DFT results

| Formula | System | Theory | Remark | VBM of the upper half of the slab vs. vacuum [eV] | LUMO energy of the top half of the slab with respect to the vacuum level [eV] |
|---|---|---|---|---|---|
| initially clean amorphous Al<sub>2</sub>O<sub>3</sub> after adsorption of 14.4 HCl/nm² | 1.11 nm² slab cell | r2SCAN+rVV10 | a rebuilt layer, which a real surface needn't reach; one patch of a glass that a learned potential made | -7.82 | -3.17 |